Computed values

We ran HSE06 ΔSCF on r2SCAN+rVV10 geometries on a surface Ge atom (bonded to 3 Ge, and to N of the adsorbate; 0.6 Å below the adsorbate-free surface's top heavy atom) beside intact adsorbed pyridine on Ge(100)-p(2×2) (clean, buckled dimers) (adsorbate coverage of 0.78 per nm²) (remark: a 3p hole stands in for the 3d one) and found that its Ge 3d5/2 core-electron binding energy (CEBE) from the adsorbate-free substrate's vacuum level on a scale anchored to one measured line is 34.22 eV and its binding energy offset of the germanium 3d5/2 photoemission peak from the substrate's own peak is 0.40 eV.